Pt₅SSe₇Te₂ (#8), Cl replacing Se (site 7 of 7), dopant: Cl, 14.3%
functional: PBE+D3(BJ)
a-axis length: 20.97 Å
b-axis length: 3.797 Å
lattice parameter c: 8.290 Å
doped-site bond distance d_avg, averaged over the 3 nearest neighbours: 2.601 Å
ΔV/V (per-atom volumes): 1.251 %

zinc blende ZnS (110) (#216), thickness t = 11.6 Å
functional: r2SCAN
computed Eg^dir: 2.911 eV
observed: bulk ZnS (zinc blende, F-43m): band gap 3.7 eV

ordered ZnS₀.₇₅Se₀.₂₅ (010) (#8), thickness t = 5.8 Å
functional: LDA
remark: doubtful: it includes the strain energy of another functional's geometry
E_surf: 0.6 J m⁻²

In₂NP (110) (#26), thickness t = 10.0 Å
functional: WC
VBM depth below vacuum: 5.1 eV

Ga₂InP₃ (#156), Zn replacing Ga (site 1 of 2), substitution level 1/8
functional: r2SCAN
a-axis length: 3.942 Å
lattice parameter c: 9.770 Å
doped-site bond distance d_avg, averaged over the 4 nearest neighbours: 2.378 Å
ΔV/V (per-atom volumes): -0.379 %

CaFCl, neutral Ca vacancy (next to 6 Cl) in a sheet, 36-atom cell, from the pure elements
functional: PBE+D3
remark: doubtful: it includes the strain energy of another functional's geometry
energy of formation: 9.0 eV

AgAl₃, thin film exposing the (111) face, film thickness ~9 Å
functional: PBEsol
remark: doubtful
near-Fermi-level density of states (DOS, window half-width ≈ 0.2 eV): 0.359 states/eV per atom

Fe₆ZrSi₃Ge₃ (#156)
functional: TPSS
remark: not the ground state
near-Fermi-level density of states (DOS, window half-width ≈ 0.4 eV): 0.858 states/eV per atom
spin polarization ratio near the Fermi energy: -38.99 %
largest on-site spin moment: 1.402 Bohr magnetons

ZrHf₂S₆, two-dimensional structure
functional: r2SCAN
electron affinity (EA): 5.2 eV

GaAlAs2 (Cm), (010) surface, 4.0 Å film
functional: PBEsol
nearest-neighbor distance averaged over all atoms: 2.408 Å
extent of the slab's atomic coordinates along the surface normal: 2.498 Å
separation of the closest pair of atoms: 2.405 Å

LaAl₃ (lanthanum trialuminide), thin film exposing the (0001) face, film thickness ~9 Å
functional: PBE
remark: doubtful
near-Fermi-level density of states (DOS, window half-width ≈ 0.2 eV): 0.559 states/eV per atom

AlIn₂Sc₄N₇ (#160), neutral In antisite on the Sc site (site 2 of 4), pure-element reservoirs, 42-atom supercell
functional: SevenNet-l3i5 (machine-learned potential)
energy of formation: 4.8 eV